Computed values

According to GGA-PBEsol, trigonal In<sub>2</sub>GaAlN<sub>4</sub> (space group No. 156) (P3m1 order with 40% unlike pairs) has a volume per atom of 13.1 Å³ per atom.
At the LDA level, TiTaAl2 (space group C2/m) (+0.75% uniaxial strain along [010]) shows a volume per atom of 15.6 Å³ per atom.
According to PET-OMat-S (machine-learned potential), GeSiO4 (space group I-4) (-1% uniaxial strain along [001]) has a volume per atom of 15.9 Å³ per atom.
At the LDA level, rhombohedral Na<sub>2</sub>TaNbO<sub>6</sub> (space group No. 148) shows a volume per atom of 11.5 Å³ per atom.
At the GGA-PBEsol level, rhombohedral Cd<sub>5</sub>ZnSe<sub>6</sub> (space group No. 146) shows a volume per atom of 27.2 Å³ per atom.
At the GGA-PBE level, tetragonal RuRhAl<sub>2</sub> (space group No. 123) shows a volume per atom of 13.5 Å³ per atom.
At the PBE+U level, monoclinic K<sub>2</sub>Mn<sub>2</sub>O<sub>3</sub>F<sub>2</sub> (space group No. 12) shows a volume per atom of 18.5 Å³ per atom.
According to PW91, hexagonal Na<sub>3</sub>Cl<sub>2</sub>Br (space group No. 187) (-3% biaxial strain in the (0001) plane) has a volume per atom of 23.4 Å³ per atom.
At the GGA-PBE level, rhombohedral ordered In<sub>0.5</sub>Ga<sub>1.5</sub>O<sub>3</sub> (space group No. 155) shows a volume per atom of 10.8 Å³ per atom.
According to PBE+D3(BJ), tetragonal CuSnO<sub>2</sub> (space group No. 99) (+3% uniaxial strain along [001]) has a volume per atom of 15.5 Å³ per atom.
At the PET-MAD-S 1.6+D3(BJ) (machine-learned potential) level, triclinic ordered BeI<sub>1.25</sub>Br<sub>0.75</sub> (space group No. 1) (-1.5% biaxial strain in the (001) plane) shows a volume per atom of 31.0 Å³ per atom.
At the GGA-PBE level, orthorhombic ordered Cu<sub>3</sub>Sn<sub>0.5</sub>Ge<sub>0.5</sub> (space group No. 25) shows a volume per atom of 13.8 Å³ per atom.
At the MACE-MPA-0 (machine-learned potential) level, monoclinic MgCdZn<sub>2</sub>O<sub>4</sub> (space group No. 6) shows a volume per atom of 13.4 Å³ per atom.
According to GGA-PBE, orthorhombic HfNiGe<sub>2</sub> (space group No. 26) (+1.5% biaxial strain in the (001) plane) has a volume per atom of 16.8 Å³ per atom.
According to r²SCAN, cubic ordered Cd<sub>0.25</sub>Hg<sub>0.75</sub>Se (space group No. 215) (-0.5% biaxial strain in the (001) plane) has a volume per atom of 29.4 Å³ per atom.
According to GGA-PBEsol, GeSi4 (space group R3m) (+2% uniaxial strain along [0001]) has a volume per atom of 20.8 Å³ per atom.